DFT results

Cu$_{4}$Zn$_{3}$ (No. 71), at 2.5 GPa by HISS → calculated bandgap 0.00 eV
Sn3SiC (Ima2), at 1 GPa by MS0 (remark: doubtful) → density of states N(E) averaged over approximately E$_{F}$ ± 0.2 eV 0.292 states/eV per atom
In$_{3}$GaTeS$_{3}$ (No. 6), -1% biaxial strain in the (001) plane by HSE06 → calculated minimum direct energy gap 1.920 eV
ScHfCoNi (No. 216) by TASK → calculated bandgap 0.00 eV